DFT results

When the Sb2Te3(0001) (R-3m)/InP(111)B (F-43m) heterojunction is calculated with r2SCAN+rVV10 with HSE06 band edges, the valence band offset ΔEv (positive if lower in InP) is -0.0583 eV and the conduction band offset ΔEc (positive if lower in InP) is -1.23 eV. We ran r2SCAN+rVV10 with HSE06 band edges on the NaBr(100) (Fm-3m)/RbGeI3(100) (Pm-3m) heterojunction and found that its valence band offset ΔEv (positive if lower in RbGeI3) is -2.36 eV and its conduction band offset ΔEc (positive if lower in RbGeI3) is 2.62 eV. We ran r2SCAN+rVV10 with HSE06 band edges on the RuSi(110) (P213)/SnO2(110) (P42/mnm) heterojunction, coincidence cell 4 and found that its valence band offset ΔEv (positive if lower in SnO2) is 2.87 eV and its conduction band offset ΔEc (positive if lower in SnO2) is 0.717 eV. We ran r2SCAN+rVV10 with HSE06 band edges on Cmc21 Al4CO4(110) on P63mc AlN(10-10) and found that its valence band offset ΔEv (positive if lower in AlN) is 0.111 eV and its conduction band offset ΔEc (positive if lower in AlN) is -0.325 eV. We ran r2SCAN+rVV10 with HSE06 band edges on the GaN(110) (F-43m)/AgInSe2(101) (I-42d) heterojunction and found that its valence band offset ΔEv (positive if lower in AgInSe2) is -0.810 eV and its conduction band offset ΔEc (positive if lower in AgInSe2) is 1.31 eV. When the Rb2Se(110) (Fm-3m)/LiC(011) (Immm) heterojunction, coincidence cell 2 is calculated with r2SCAN+rVV10 with HSE06 band edges, the valence band offset ΔEv (positive if lower in LiC) is 1.83 eV and the conduction band offset ΔEc (positive if lower in LiC) is -0.181 eV. We ran r2SCAN+rVV10 with HSE06 band edges on P-3m1 CaCd2P2(0001) on P21/c Ba2TiO4(001), fit 2 and found that its valence band offset ΔEv (positive if lower in Ba2TiO4) is 2.48 eV and its conduction band offset ΔEc (positive if lower in Ba2TiO4) is -1.67 eV. We ran r2SCAN+rVV10 with HSE06 band edges on the BeO(10-10) (P63mc)/InSe(0001) (P63/mmc) heterojunction and found that its valence band offset ΔEv (positive if lower in InSe) is -2.86 eV and its conduction band offset ΔEc (positive if lower in InSe) is 5.62 eV. When the CdSe(10-10) (P63mc)/BaMoO4(101) (I41/a) heterojunction is calculated with r2SCAN+rVV10 with HSE06 band edges, the valence band offset ΔEv (positive if lower in BaMoO4) is 2.20 eV and the conduction band offset ΔEc (positive if lower in BaMoO4) is -1.87 eV. When the SrSnO3(001) (Pnma)/CuInS2(110) (I-42d) heterojunction is calculated with r2SCAN+rVV10 with HSE06 band edges, the valence band offset ΔEv (positive if lower in CuInS2) is -2.38 eV and the conduction band offset ΔEc (positive if lower in CuInS2) is 0.00199 eV. We ran r2SCAN+rVV10 with HSE06 band edges on the RbLuSe2(0001) (R-3m)/AgInS2(101) (I-42d) heterojunction and found that its valence band offset ΔEv (positive if lower in AgInS2) is 1.50 eV and its conduction band offset ΔEc (positive if lower in AgInS2) is 2.70 eV. We ran r2SCAN+rVV10 with HSE06 band edges on the SnSe(100) (Pnma)/Ge(111) (Fd-3m) heterojunction and found that its valence band offset ΔEv (positive if lower in Ge) is -0.833 eV and its conduction band offset ΔEc (positive if lower in Ge) is -0.521 eV.